Within r2SCAN+D3(BJ)-ATM, the (100) surface of CaAg2SnS4 (I-42m) (12.2 Å film) is found to have an ionization potential of 5.89 eV.
Within SCAN, a sheet of SnPS3 is found to have an ionization potential of 5.90 eV.
a (10-10)-oriented wurtzite InN surface (thickness t = 6.1 Å) was studied in r²SCAN, where its ionization potential equals 5.27 eV.
A 2D sheet of Cu2SnBr6 (R-3, #148) (3L) was studied in HISS, where its ionization potential equals 7.26 eV.
a (111)-oriented antifluorite Mg2C surface (thickness t = 12.5 Å) was studied in r²SCAN, where its ionization potential equals 3.00 eV.
The (100) surface of Ba2NiB2O6 (C2/m) (12.3 Å film) was studied in HSE, where its ionization potential equals 4.88 eV.
a (100)-oriented In3N2P surface (Imm2, #44) (thickness t = 7.4 Å) was studied in BEEF-vdW, where its ionization potential equals 5.35 eV.
Within r²SCAN, the (100) surface of Ag2CuInS4 (I-4) (5.6 Å film) is found to have an ionization potential of 5.57 eV.
a (110)-oriented Fr2NaAsBr6 surface (Fm-3m, #225) (thickness t = 15.6 Å) was studied in HSE, where its ionization potential equals 6.66 eV.
Within GGA-PBEsol, a (11-20)-oriented FrKCl2 surface (R-3m, #166) (thickness t = 4.7 Å) is found to have an ionization potential of 5.89 eV.
Within HISS, a (11-20)-oriented BaVF6 surface (R-3m, #166) (thickness t = 3.7 Å) is found to have an ionization potential of 9.33 eV.
A sheet of CoCl3 (R-3) (3 layers) was studied in HSE12s, where its ionization potential equals 8.49 eV.
Within r²SCAN, a sheet of WMoSSe3 (Pmc21) (3 layers) (remark: doubtful) is found to have an ionization potential of 5.62 eV.
Within r2SCAN+D3(BJ), a 2D sheet of Mo2SSe2Te (Cm, #8) (2L) (remark: doubtful) is found to have an ionization potential of 5.43 eV.
Within HSE, the (100) surface of CsNaZnS2 (C2/c) (10.0 Å film) is found to have an ionization potential of 5.25 eV.
Within r²SCAN, Na substituting for Li in a sheet of Li2PdI6 (1 in 8) is found to have an ionization potential of 6.48 eV.
a (010)-oriented KTlCu2Cl4 surface (I222, #23) (thickness t = 18.4 Å) was studied in SCAN+rVV10, where its ionization potential equals 5.94 eV.
a (100)-oriented HfGeO4 surface (P-421m, #113) (thickness t = 6.9 Å) was studied in DFT-LDA, where its ionization potential equals 7.72 eV.
Within HSE, a 2D sheet of PbGeI4 (C2/m, #12) (4L) is found to have an ionization potential of 6.49 eV.
Within r²SCAN, a (010)-oriented PbCd2ZnSe4 surface (Cm, #8) (thickness t = 6.4 Å) is found to have an ionization potential of 5.47 eV.
A 2D sheet of LuScS2Br2 (Pmm2, #25) (1L nanosheet) was studied in rev-vdW-DF2 (remark: doubtful), where its ionization potential equals 6.85 eV.
Within GGA-PBEsol, a (010)-oriented CdHg2S3 surface (Cc, #9) (thickness t = 18.6 Å) is found to have an ionization potential of 5.58 eV.
A 2D sheet of BiSbSeTe2 (Cm, #8) (2L) was studied in r2SCAN+D4 (remark: doubtful), where its ionization potential equals 5.07 eV.
Within HSE06+D3, a 2D sheet of GeSbTe3 (R-3, #148) (2L) is found to have an ionization potential of 5.02 eV.
The (11-20) surface of YInSe2 (R3m) (6.1 Å film) was studied in GGA-PBEsol, where its ionization potential equals 4.40 eV.
Within HSE, a (11-20)-oriented LaYBi2 surface (R-3m, #166) (thickness t = 9.1 Å) is found to have an ionization potential of 3.69 eV.
A 2D sheet of Bi2Sb4Se4Te5 (Cm, #8) (1L nanosheet) was studied in r²SCAN (remark: doubtful), where its ionization potential equals 5.14 eV.
Within GGA-PBEsol, a (11-20)-oriented Na2Li2CaBi2 surface (R-3m, #166) (thickness t = 7.4 Å) is found to have an ionization potential of 3.84 eV.
Within HSE, the (100) surface of CsAgCl2 (P4/nmm) (12.4 Å film) is found to have an ionization potential of 6.10 eV.
a (010)-oriented SiGe surface (P21/m, #11) (slab thickness 5.9 Å, H-passivated) was studied in HSE, where its ionization potential equals 5.05 eV.
Within HISS, a (11-20)-oriented KNaTeBr6 surface (P312, #149) (thickness t = 14.7 Å) is found to have an ionization potential of 7.10 eV.
a (11-20)-oriented KHoS2 surface (R-3m, #166) (thickness t = 4.0 Å) was studied in GGA-PBEsol (remark: not the ground state), where its ionization potential equals 4.95 eV.